Calculations on w-BN in P63mc (+1% uniaxial strain along [0001]) with DFT (PBEsol) yield a computed E_gap of 4.93 eV. In experiments on unstrained BN (hexagonal, P63/mmc), the band gap is 5.9 eV.
With DFT-LDA, we obtain for ZrN in P63/mmc, hexagonal a density of electronic states g(E) within roughly 0.2 eV on either side of the Fermi level of 0.275 states/eV per atom and a mean carrier speed at the Fermi energy of 4.607 10⁵ m/s.
With r2SCAN meta-GGA, we obtain for In2AsBi in P-4m2, tetragonal a lattice parameter along the a axis of 5.697 Å, a lattice parameter c of 3.263 Å, a mass per unit volume of 8.052 g cm⁻³ and an average distance from each atom to its closest neighbor of 2.934 Å.
With DFT (PBE), we obtain for YLaAl2O6 in P-3m1 (on the lattice of YLuAl2O6) an average distance from each atom to its closest neighbor of 1.919 Å and an average nearest-neighbor distance at the 6-coordinate La site of 2.319 Å.
With PBE+D3, we obtain for ordered Ga0.5Al0.5Bi in P3m1, trigonal (on the lattice of GaAlSb2) (remark: without LO-TO splitting) a highest optical phonon frequency at Γ of 322 cm-1.
Calculations on ZrSSe in P3m1 with optB88-vdW yield a V/N of 24.2 Å³ per atom.
With DFT (PBEsol), we obtain for AlSc2N3 in C2/m, monoclinic (remark: doubtful: it includes the strain energy of another functional's geometry) a ΔEf of -1.75 eV per atom.
Calculations on WTi3Si2Ge2 in Pm with r2SCAN meta-GGA yield a ΔEf of -0.31 eV per atom.
With revPBE, we obtain for a sheet of SnSb2S2Te2 (+1% biaxial strain in its plane) (remark: doubtful: the gap is so narrow that the bands may be inverted) a CBM effective mass of 0.26 mₑ.
With SevenNet-l3i5 (machine-learned potential), we obtain for Ga3PAs2 in Cm (-1.2% uniaxial strain along [001]) a V/N of 22.6 Å³ per atom.
Calculations on B4N3P in Imm2, orthorhombic with DFT-LDA yield a CBM effective mass of 0.61 mₑ.
With DFT (PBE), we obtain for NbTaGa2N4 in P-6m2, hexagonal (P-6m2 order with 20% unlike pairs) a V/N of 10.5 Å³ per atom.